Calculated properties

Task: estimate the transition-state theory on PBEsol with r²SCAN+rVV10's prefactor result for Al_1 on Zn(0001) (remark: the same calculation in r2SCAN+rVV10 missed its lab check on barriers; only a scale, as the barrier is under 3 kT).
Answer: Γ_hop per path in the easiest direction at 25 °C 7.3e+11 s⁻¹, Γ_hop per path in the easiest direction at 100 °C 9.5e+11 s⁻¹, Γ_hop per path in the easiest direction at 250 °C 1.3e+12 s⁻¹ and Γ_hop per path in the easiest direction at 400 °C 1.5e+12 s⁻¹

Q: What does transition-state theory on PBEsol with r²SCAN+rVV10's prefactor give for a lone W adatom on the Cu-alloyed Mo(110) surface, with Cu in 25% of top-layer sites (remark: not checked against measurements; the added element's arrangement is assumed)?
A: The Γ_hop per path in the easiest direction at 25 °C is 2e-07 s⁻¹, the Γ_hop per path in the easiest direction at 100 °C is 0.0013 s⁻¹, the Γ_hop per path in the easiest direction at 250 °C is 31 s⁻¹ and the Γ_hop per path in the easiest direction at 400 °C is 8100 s⁻¹.

Q: What does transition-state theory on r²SCAN+rVV10 give for a single In adatom on Si(111), with one F on each top Si atom (remark: this method missed its lab check on barriers; may depend on the cell and k-mesh; an idealized termination)?
A: The Γ_hop per path in the easiest direction at 25 °C is 1.3e+10 s⁻¹ and the Γ_hop per path in the easiest direction at 100 °C is 3.2e+10 s⁻¹.

Q: What does transition-state theory on HSE06//r²SCAN+rVV10 with r²SCAN+rVV10's prefactor give for a single Ni adatom on bare α-Al2O3(0001) (remark: the same calculation in r2SCAN+rVV10 missed its lab check on barriers; functionals disagree on its spin)?
A: The Γ_hop per path in the easiest direction at 25 °C is 1.1e+07 s⁻¹, the Γ_hop per path in the easiest direction at 100 °C is 1.5e+08 s⁻¹, the Γ_hop per path in the easiest direction at 250 °C is 2.9e+09 s⁻¹ and the Γ_hop per path in the easiest direction at 400 °C is 1.5e+10 s⁻¹.

Task: estimate the transition-state theory on RPBE with r²SCAN+rVV10's prefactor result for Co/Pt(111) (single adatom, 3% biaxial compression) (remark: not checked against measurements).
Answer: Γ_hop per path in the easiest direction at 25 °C 4.5e+09 s⁻¹, Γ_hop per path in the easiest direction at 100 °C 1.6e+10 s⁻¹ and Γ_hop per path in the easiest direction at 250 °C 6.8e+10 s⁻¹

Task: estimate the transition-state theory on PBEsol with r²SCAN+rVV10's prefactor result for Pt/Ir(111) (single adatom, 1.5% biaxial compression) (remark: not checked against measurements).
Answer: Γ_hop per path in the easiest direction at 25 °C 4.1e+07 s⁻¹, Γ_hop per path in the easiest direction at 100 °C 3.5e+08 s⁻¹, Γ_hop per path in the easiest direction at 250 °C 3.9e+09 s⁻¹ and Γ_hop per path in the easiest direction at 400 °C 1.5e+10 s⁻¹

Q: What does transition-state theory on r²SCAN+rVV10 give for W adatom (single) on W(110), top layer W_3Zr in composition (remark: not checked against measurements; the added element's arrangement is assumed)?
A: The Γ_hop per path in the easiest direction at 25 °C is 7.2e-31 s⁻¹, the Γ_hop per path in the easiest direction at 100 °C is 2.8e-22 s⁻¹, the Γ_hop per path in the easiest direction at 250 °C is 1.7e-12 s⁻¹ and the Γ_hop per path in the easiest direction at 400 °C is 4.5e-07 s⁻¹.

Q: What does transition-state theory on r²SCAN+rVV10 with RPBE's prefactor give for a single Hf adatom on Ni(100) (remark: this method missed its lab check on barriers)?
A: The Γ_hop per path in the easiest direction at 25 °C is 35 s⁻¹, the Γ_hop per path in the easiest direction at 100 °C is 5000 s⁻¹, the Γ_hop per path in the easiest direction at 250 °C is 1.4e+06 s⁻¹ and the Γ_hop per path in the easiest direction at 400 °C is 3.2e+07 s⁻¹.

Q: What does transition-state theory on HSE06//r²SCAN+rVV10 with r²SCAN+rVV10's prefactor give for an isolated In atom adsorbed on the basal plane of single-layer 1T-HfS2 (remark: the same calculation in r2SCAN+rVV10 missed its lab check on barriers; the program warned about an electronic state; may depend on the cell and k-mesh; only a scale, as the barrier is under 3 kT)?
A: The Γ_hop per path in the easiest direction at 100 °C is 6.7e+10 s⁻¹, the Γ_hop per path in the easiest direction at 250 °C is 1.5e+11 s⁻¹ and the Γ_hop per path in the easiest direction at 400 °C is 2.4e+11 s⁻¹.

Q: What does transition-state theory on r²SCAN+rVV10 give for Pd_1 on Cu(110) (remark: this method missed its lab check on barriers)?
A: The Γ_hop per path in the easiest direction at 25 °C is 800000 s⁻¹, the Γ_hop per path in the easiest direction at 100 °C is 1.6e+07 s⁻¹, the Γ_hop per path in the easiest direction at 250 °C is 4.6e+08 s⁻¹ and the Γ_hop per path in the easiest direction at 400 °C is 3e+09 s⁻¹.

Q: What does transition-state theory on RPBE with PBEsol's prefactor give for a single Sn adatom on Rh(111) (remark: the same calculation in r2SCAN+rVV10 missed its lab check on barriers)?
A: The Γ_hop per path in the easiest direction at 25 °C is 2.1e+10 s⁻¹ and the Γ_hop per path in the easiest direction at 100 °C is 5e+10 s⁻¹.

Q: What does transition-state theory on RPBE with PBEsol's prefactor give for Cu/Ti(0001) (single adatom, 3% biaxial compression) (remark: not checked against measurements; the clean slab's structure differs between functionals; only a scale, as the barrier is under 3 kT)?
A: The Γ_hop per path in the easiest direction at 25 °C is 1.6e+12 s⁻¹, the Γ_hop per path in the easiest direction at 100 °C is 1.6e+12 s⁻¹, the Γ_hop per path in the easiest direction at 250 °C is 1.6e+12 s⁻¹ and the Γ_hop per path in the easiest direction at 400 °C is 1.7e+12 s⁻¹.

Task: estimate the transition-state theory on RPBE with r²SCAN+rVV10's prefactor result for a single Ag adatom on Ta(110) under 3% of biaxial tension (remark: not checked against measurements).
Answer: Γ_hop per path in the easiest direction at 25 °C 7.1e+07 s⁻¹, Γ_hop per path in the easiest direction at 100 °C 4.8e+08 s⁻¹, Γ_hop per path in the easiest direction at 250 °C 4.2e+09 s⁻¹ and Γ_hop per path in the easiest direction at 400 °C 1.4e+10 s⁻¹

Q: What does transition-state theory on PBEsol with r²SCAN+rVV10's prefactor give for a single Mo atom adsorbed on the Al(111) surface at a biaxial tensile strain of 1.5% (remark: not checked against measurements; functionals disagree on its spin)?
A: The Γ_hop per path in the easiest direction at 25 °C is 22000 s⁻¹, the Γ_hop per path in the easiest direction at 100 °C is 980000 s⁻¹, the Γ_hop per path in the easiest direction at 250 °C is 7.4e+07 s⁻¹ and the Γ_hop per path in the easiest direction at 400 °C is 8.2e+08 s⁻¹.

Task: estimate the transition-state theory on r²SCAN+rVV10 result for one Au adatom on monolayer WSe2 stretched biaxially by 3% (remark: this method missed its lab check on barriers; only a scale, as the barrier is under 3 kT).
Answer: Γ_hop per path in the easiest direction at 25 °C 2.1e+11 s⁻¹, Γ_hop per path in the easiest direction at 100 °C 2.4e+11 s⁻¹, Γ_hop per path in the easiest direction at 250 °C 2.8e+11 s⁻¹ and Γ_hop per path in the easiest direction at 400 °C 3e+11 s⁻¹

Task: estimate the transition-state theory on rev-vdW-DF2 with r²SCAN+rVV10's prefactor result for a lone Hf ad-atom directly on TaC(100), with no layer in between (remark: the same calculation in r2SCAN+rVV10 missed its lab check on barriers).
Answer: Γ_hop per path in the easiest direction at 25 °C 9e+09 s⁻¹ and Γ_hop per path in the easiest direction at 100 °C 2.3e+10 s⁻¹